Calculated properties

Crystal & Case & Theory & Remark & Result \\
\hline
the gas-phase dissociative electron attachment e⁻ + MoCp2Cl2 → MoCpCl2 + Cp⁻ & - & B2GP-PLYP-D3(BJ)//ωB97X-D3(BJ) & not checked against measurements & 0 K thermochemical threshold energy 1.30 eV \\
aminated (001)-oriented monoclinic HfO$_2$ with surface densities of 3.8 nm⁻² for bridging NH$_2$ and 3.8 nm⁻² for bridging OH & surface O atom (bonded to 2 Hf, and to Hf of the adsorbate; accepting an H bond from O; 0.4 Å below the adsorbate-free surface's top heavy atom) beside the adsorbed product of the step N-H* + Hf(NMe2)4 → N-Hf(NMe2)3* + HNMe2, adsorbate coverage of 0.95 per nm² & HSE06 ΔSCF on r2SCAN+rVV10 geometries & its lab check passed, but had no case like this; the surface is metastable, as it has a lower form; the product may have lower forms & O 1s binding energy (referenced to the vacuum level of the adsorbate-free surface, calibrated to one measured line) 534.57 eV; O 1s core-level shift with respect to the substrate line -0.13 eV \\